Q: What does r2SCAN+rVV10//rev-vdW-DF2 give for CH3CHCHC(a) → CH3CCHC(a) + H(a) on the Ru(10-15) facet (remark: not checked against measurements)?
A: The reaction energy (each species adsorbed separately) is -0.45 eV.

Task: estimate the RPBE//rev-vdW-DF2 result for the conversion of surface-bound MoOF4 and Si(CH3)3 into surface-bound MoOF3 and SiF(CH3)3 on Mo(110) (remark: this method puts whole depositions too far uphill).
Answer: reaction energy (each species adsorbed separately) -0.85 eV